First-principles data

With PBEsol, we obtain for cubic WO3 an E − E(P21/c) of 23.30 meV per atom. Calculations on Au1 S1 (P63/mmc, No. 194) with MACE-MPA-0 (machine-learned potential) (remark: doubtful: it includes the strain energy of another functional's geometry) yield an E − E(P21/c) of 318.1 meV per atom. Calculations on C6N4 (Pm-3m) with OFR2 (remark: doubtful: it includes the strain energy of another functional's geometry) yield an E − E(P21/c) of -347.6 meV per atom. With rev-vdW-DF2, we obtain for Se2 Si1 (P-3m1, No. 164) an E − E(P21/c) of 70.10 meV per atom.